Simulation summary

## rhombohedral BaOsF₆ (barium osmium fluoride) (space group R3̄m), K substitutional on Ba (K_{Ba}), 1 of 4 replaced
LDA results
total spin moment per cell: 9 μB
maximum atom-resolved spin moment: 1.706 μB

## trigonal In₂GaAl₃P₆ (indium gallium aluminum phosphide) (space group P3m1), Pb substitutional on In (Pb_{In}) (site 1 of 2), 1 of 6 replaced
PBEsol results
remark: doubtful
total spin moment per cell: 0.110 μB
maximum atom-resolved spin moment: 0.013 μB

## Ga2Al2PAs3 (space group Cm), O substituting for As (site 4 of 4), 1 in 12
PBEsol results
remark: doubtful
total spin moment per cell: 0.107 μB
maximum atom-resolved spin moment: 0.017 μB

## monoclinic InRhF₆ (indium rhodium fluoride) (space group C2/m), neutral vacant F site (Va_{F}) (site 2 of 2), 32 atoms/cell
r2SCAN+D3(BJ) results
total spin moment per cell: 1 μB
maximum atom-resolved spin moment: 0.686 μB

## monoclinic CaFeSbO₅ (space group C2/c), Cd substitutional on Fe (Cd_{Fe}), 1 of 4 replaced
PBEsol results
total spin moment per cell: 6 μB
maximum atom-resolved spin moment: 3.638 μB

## 2H-CuAlO₂, Ta substitutional on Cu (Ta_{Cu}), 25% Ta doping
PBEsol results
remark: doubtful
total spin moment per cell: 0.380 μB

## monoclinic Y₃In₃Ga₂N₈ (yttrium indium gallium nitride) (space group Pm), neutral vacant In site (Va_{In}) (site 3 of 3), 32 atoms/cell
OFR2 results
total spin moment per cell: 3 μB
maximum atom-resolved spin moment: 0.589 μB

## CsMg2Cd2As3 (space group Pmmm), neutral As interstitial, 32-atom cell
LDA results
remark: doubtful
total spin moment per cell: 0.248 μB
maximum atom-resolved spin moment: 0.029 μB

## hexagonal AgNiO₂ (space group P6₃/mmc), neutral F interstitial defect (Fᵢ), 32 atoms/cell
HISS results
total spin moment per cell: 9 μB

## MgZnSiO4 (space group Cm), neutral Si vacancy (site 2 of 2), 28-atom cell
PBEsol results
total spin moment per cell: 4 μB
maximum atom-resolved spin moment: 1.098 μB

## stannite Cu₂CdSnS₄, Gd substitutional on Cd (Gd_{Cd}), 1 of 4 replaced
PBEsol results
remark: doubtful
total spin moment per cell: 6.573 μB
maximum atom-resolved spin moment: 6.832 μB

## Gd₂Ti₂O₇ pyrochlore, Eu substitutional on Gd (Eu_{Gd}), 1 of 8 replaced
r2SCAN results
total spin moment per cell: 55 μB
maximum atom-resolved spin moment: 6.744 μB

## Al4CO4 (space group Cmc21), Pb substituting for Al (site 3 of 3), 12.5% Pb
N12 results
total spin moment per cell: 1 μB
maximum atom-resolved spin moment: 0.291 μB

## monoclinic Li₄NbFe₃O₁₂ (lithium niobium iron oxide) (space group P2), Mn substitutional on Fe (Mn_{Fe}) (site 2 of 3), 1 of 6 replaced
r2SCAN results
remark: not the ground state
total spin moment per cell: 19 μB
maximum atom-resolved spin moment: 2.569 μB

## tetragonal BaMn₂PAs (space group I4mm), Ge substitutional on As (Ge_{As}), 1 of 5 replaced
r2SCAN results
remark: doubtful
total spin moment per cell: 31.4 μB

## rhombohedral In₆AlP₆Sb (space group R3m), neutral vacant In site (Va_{In}) (site 3 of 6), 42 atoms/cell
r2SCAN+D3(BJ)-ATM results
remark: doubtful: the moment doesn't fit the electron count, so bands are partly filled on this k-mesh
total spin moment per cell: 0.554 μB
maximum atom-resolved spin moment: 0.054 μB

## monoclinic Mg₂Co₂Ge (magnesium cobalt germanide) (space group C2/m), As substitutional on Ge (As_{Ge}), 1 of 6 replaced
PBEsol results
remark: doubtful
total spin moment per cell: 0.000 μB
maximum atom-resolved spin moment: 0.000 μB
spin polarization near EF: 0.63 %

## orthorhombic RbTe (rubidium telluride) (space group Pbam), Ca substitutional on Rb (Ca_{Rb}), 1 of 16 replaced
PBEsol results
remark: doubtful: the moment doesn't fit the electron count, so bands are partly filled on this k-mesh
total spin moment per cell: 0.752 μB
maximum atom-resolved spin moment: 0.107 μB

## monoclinic Ga₆Al₂NP₇ (space group Pm), neutral vacant Ga site (Va_{Ga}) (site 4 of 6), 32 atoms/cell
r2SCAN+D4 results
remark: doubtful: the moment doesn't fit the electron count, so bands are partly filled on this k-mesh
total spin moment per cell: 1.667 μB
maximum atom-resolved spin moment: 0.652 μB

## VTaO4 (space group P2/c), neutral Ta interstitial, 24-atom cell
MS-B86bl results
remark: doubtful
total spin moment per cell: 7.001 μB
maximum atom-resolved spin moment: 2.393 μB

## orthorhombic Cu₃PS₂Se₂ (space group Pmn2₁), I substitutional on Se (I_{Se}) (site 1 of 2), 1 of 8 replaced
r2SCAN+D4 results
total spin moment per cell: 1 μB
maximum atom-resolved spin moment: 0.191 μB

## monoclinic KV₃O₈ (potassium vanadium oxide) (space group P2₁/m), Ba substitutional on K (Ba_{K}), 1 of 4 replaced
r2SCAN0 results
total spin moment per cell: 1 μB
maximum atom-resolved spin moment: 0.977 μB

## alpha-Si₃N₄, Mg substitutional on Si (Mg_{Si}) (site 1 of 2), 1 of 12 replaced
PBEsol+SOC results
total spin moment per cell: 1.93 μB
maximum atom-resolved spin moment: 0.388 μB
largest orbital moment magnitude on any atom: 0.000 μB

## ilmenite-type ZnGeO₃ (space group R3̄), Pt substitutional on Zn (Pt_{Zn}), 1 of 8 replaced
PBEsol results
total spin moment per cell: 1.926 μB
maximum atom-resolved spin moment: 1.147 μB